First-principles data

r²SCAN gives Cl5 Cs4 Ge1 I7 Sn1 [No. 1] an average nearest-neighbor distance for iodine atoms of 2.818 angstrom.